DFT results

compound & case & theory & atomic spin population (Voronoi partitioning) [electrons] & s-projected spin magnetization within the atom's PAW sphere [electrons] & integrated p spin density inside the atomic PAW sphere [electrons] & integrated d spin density inside the atomic PAW sphere [electrons] \\
\hline
cubic diamond (C) & beryllium-aluminum pair (Be$_{C}$–Al$_{C}$), charge 0, spin 1/2, about Cs symmetry, nucleus: Al with 6 C at 1.87 to 2.22 Å and 1 Be at 1.94 Å, part of the defect, 1.97 Å from the atom with the most spin & HSE06 & 0.050 & -0.007 & 0.027 & 0.032 \\